Within HSE, the neutral point defect B_Al (site 2 of 3) in Al3B5N8 (space group Cm, No. 8) (32-site supercell) is found to have a calculated widest gap near the Fermi level of 4.193 eV and a calculated gap between filled and empty levels of 4.193 eV.
α-F2HK was studied in r²SCAN, where its calculated widest gap near the Fermi level equals 7.998 eV and its calculated gap between filled and empty levels equals 7.998 eV.